First-principles data

With LAK on r²SCAN geometries, we obtain for a Zn atom (neighbours O at 1.94, 2.00 and 2.02 Å; H at 1.61 Å; nearest metal In at 2.85 Å; 1.61 Å from the defect) at an O vacancy with one H 4.0 Å away (charge -1; as H on metal; the missing O was bonded to 4 Zn; the metals nearest to the vacant site are In at 1.9 Å, Zn at 2.0 Å, Zn at 2.0 Å, Zn at 2.0 Å and In at 3.2 Å) in amorphous In-Zn oxide (In:Zn = 1:5) (remark: such values missed their lab check; a learned potential made the glass; it may ionize in a larger cell; metals trap two of the electrons, and in HSE06 such forms are almost never as stable as charge +1) a ⁶⁷Zn quadrupolar coupling constant C_Q of 11.5 MHz and a ηQ of 0.85.
With HSE06 on r²SCAN geometries, we obtain for a Zn atom (bonded to 4 O; 2.72 Å from the defect) at interstitial H (charge -1; as H on metal; nearest metals Zn at 1.6 Å, In at 2.6 Å, Zn at 2.7 Å, Ga at 3.1 Å and Zn at 3.1 Å) in amorphous phase of In-Ga-Zn-O with 5:1:6 cation stoichiometry (remark: such values missed their lab check; a learned potential made the glass; usually not the lowest form at this charge; includes a lasting rearrangement of the glass) a ⁶⁷Zn quadrupolar coupling constant C_Q of 23.2 MHz.
With HSE06 on r²SCAN geometries, we obtain for a Zn atom (bonded to 3 O; to 4 O without the defect; 2.31 Å from the defect) at an O vacancy with one H 2.9 Å away (charge -1; as H on metal; the missing O was bonded to 1 In, 1 Ga and 2 Zn; the metals nearest to the vacant site are Ga at 1.7 Å, In at 1.9 Å, Zn at 2.2 Å, Zn at 2.3 Å and In at 3.6 Å) in amorphous phase of In-Ga-Zn-O with 3:2:1 cation stoichiometry (remark: such values missed their lab check; a learned potential made the glass; it may ionize in a larger cell; metals trap two of the electrons, and in HSE06 such forms are almost never as stable as charge +1) a ⁶⁷Zn quadrupolar coupling constant C_Q of 42.4 MHz.
Calculations on a Zn atom (bonded to 4 O; 3.59 Å from the defect) at an O vacancy (charge +2; the missing O was bonded to 1 In and 3 Ga; nearest metals Ga at 2.1 Å, Ga at 2.2 Å, Ga at 2.3 Å, In at 2.5 Å and Ga at 3.1 Å) in amorphous phase of In-Ga-Zn-O with 1:4:1 cation stoichiometry with LAK on r²SCAN geometries (remark: such values missed their lab check; a learned potential made the glass; includes a lasting rearrangement of the glass; the sign means little, as η is near 1) yield a ⁶⁷Zn quadrupolar coupling constant C_Q of 14.8 MHz.
With LAK on r²SCAN geometries, we obtain for a Zn atom (bonded to 4 O; 3.94 Å from the defect) at an O vacancy holding one H (charge -1; as H on metal; the missing O was bonded to 1 In and 2 Zn; nearest metals Zn at 1.6 Å, Zn at 1.8 Å, In at 1.8 Å, In at 2.8 Å and Zn at 2.8 Å) in amorphous phase of In-Ga-Zn-O with 1:1:4 cation stoichiometry (remark: such values missed their lab check; a learned potential made the glass; metals trap two of the electrons, and in HSE06 such forms are almost never as stable as charge +1; the sign means little, as η is near 1) a ⁶⁷Zn quadrupolar coupling constant C_Q of -12.2 MHz.
Calculations on a Zn atom (bonded to 4 O; 3.50 Å from the defect) at an O vacancy (charge 0; the missing O was bonded to 1 In, 1 Ga and 2 Zn; nearest metals Zn at 1.6 Å, Zn at 1.7 Å, In at 2.2 Å, Ga at 2.4 Å and Zn at 2.8 Å) in amorphous phase of In-Ga-Zn-O with 1:3:6 cation stoichiometry with LAK on r²SCAN geometries (remark: such values missed their lab check; a learned potential made the glass) yield a ⁶⁷Zn quadrupolar coupling constant C_Q of 13.0 MHz.
Calculations on a Zn atom (neighbours O at 2.02, 2.06, 2.08 and 2.31 Å; H at 1.65 Å; nearest metal Zn at 3.02 Å; 1.65 Å from the defect) at interstitial H (charge -1; as H on metal; nearest metals Zn at 1.7 Å, Zn at 1.8 Å, In at 2.9 Å, Zn at 3.0 Å and Zn at 3.2 Å) in In-Zn-O in the amorphous phase (In:Zn at. ratio 1:2) with LAK on r²SCAN geometries (remark: such values missed their lab check; a learned potential made the glass; usually not the lowest form at this charge) yield a ⁶⁷Zn quadrupolar coupling constant C_Q of -10.8 MHz and a ηQ of 0.79.
Calculations on a Zn atom (bonded to 4 O at 1.89 to 2.11 Å) in Ga-Zn-O in the amorphous phase (Ga:Zn at. ratio 1:5) (pristine, quenched model 6) with LAK on r²SCAN geometries (remark: such values missed their lab check; a learned potential made the glass) yield a ⁶⁷Zn quadrupolar coupling constant C_Q of 42.6 MHz.
Calculations on a Zn atom (bonded to 4 O at 1.96 to 2.05 Å) in amorphous phase of In-Ga-Zn-O with 2:1:2 cation stoichiometry (pristine, quenched model 7) with r²SCAN with semicore states (remark: such values missed their lab check; a learned potential made the glass) yield a ⁶⁷Zn quadrupolar coupling constant C_Q of -17.4 MHz.
Calculations on a Zn atom (bonded to 3 O and 1 H; to 4 O without the defect; 1.97 Å from the defect) at an O vacancy holding one H (charge +1; as H on metal; the missing O was bonded to 1 Ga and 3 Zn; nearest metals Ga at 1.9 Å, Zn at 2.0 Å, Zn at 2.5 Å, Zn at 2.6 Å and Zn at 3.5 Å) in Ga-Zn-O in the amorphous phase (Ga:Zn at. ratio 1:2) with LAK on r²SCAN geometries (remark: such values missed their lab check; a learned potential made the glass) yield a ⁶⁷Zn quadrupolar coupling constant C_Q of 33.8 MHz.
With r2SCAN, we obtain for a Zn atom (bonded to 4 O; 2.77 Å from the defect) at interstitial H (charge -1; as H on metal; nearest metals Zn at 1.7 Å, Zn at 1.9 Å, Zn at 2.5 Å, Zn at 2.8 Å and Zn at 3.1 Å) in amorphous phase of In-Ga-Zn-O with 2:1:3 cation stoichiometry (remark: such values missed their lab check; a learned potential made the glass; usually not the lowest form at this charge; includes a lasting rearrangement of the glass) a ⁶⁷Zn quadrupolar coupling constant C_Q of -21.5 MHz and a ηQ of 0.86.
With r2SCAN, we obtain for a Zn atom (bonded to 4 O; 3.34 Å from the defect) at an O vacancy holding two H (charge +2; as one H on metal and a hydroxyl; the missing O was bonded to 1 In, 1 Ga and 1 Zn; nearest metals Zn at 1.9 Å, Ga at 2.1 Å, In at 2.9 Å, Ga at 3.3 Å and Ga at 3.3 Å) in amorphous phase of In-Ga-Zn-O with 1:2:1 cation stoichiometry (remark: such values missed their lab check; a learned potential made the glass) a ⁶⁷Zn quadrupolar coupling constant C_Q of -30.3 MHz and a ηQ of 0.72.
With r²SCAN with semicore states, we obtain for a Zn atom (bonded to 4 O at 1.91 to 2.07 Å) in In-Zn-O in the amorphous phase (In:Zn at. ratio 1:3) (pristine, quenched model 5) (remark: such values missed their lab check; a learned potential made the glass; the sign means little, as η is near 1) a ⁶⁷Zn quadrupolar coupling constant C_Q of 13.2 MHz.
With r2SCAN, we obtain for a Zn atom (bonded to 4 O; 3.97 Å from the defect) at interstitial H (charge +1; as a hydroxyl; nearest metals Ga at 2.4 Å, Ga at 2.4 Å, Ga at 2.6 Å, Zn at 2.7 Å and Zn at 3.1 Å) in amorphous Ga-Zn oxide (Ga:Zn = 5:1) (remark: such values missed their lab check; a learned potential made the glass) a ⁶⁷Zn quadrupolar coupling constant C_Q of -16.7 MHz and a ηQ of 0.70.
With HSE06 on r²SCAN geometries, we obtain for a Zn atom (bonded to 5 O; to 4 O without the defect; 3.69 Å from the defect) at an O vacancy (charge 0; the missing O was bonded to 1 In, 2 Ga and 1 Zn; nearest metals In at 1.6 Å, Ga at 2.0 Å, Zn at 2.1 Å, Ga at 2.2 Å and Zn at 3.6 Å) in amorphous phase of In-Ga-Zn-O with 1:3:2 cation stoichiometry (remark: such values missed their lab check; a learned potential made the glass) a ⁶⁷Zn quadrupolar coupling constant C_Q of -14.7 MHz.
Calculations on a Zn atom (bonded to 4 O; to 5 O without the defect; 2.46 Å from the defect) at an O vacancy (charge +2; the missing O was bonded to 2 In and 2 Zn; nearest metals In at 2.2 Å, Zn at 2.3 Å, Zn at 2.5 Å, In at 2.7 Å and Zn at 2.9 Å) in In-Zn-O in the amorphous phase (In:Zn at. ratio 1:1) with HSE06 on r²SCAN geometries (remark: such values missed their lab check; a learned potential made the glass; includes a lasting rearrangement of the glass) yield a ⁶⁷Zn quadrupolar coupling constant C_Q of 40.9 MHz.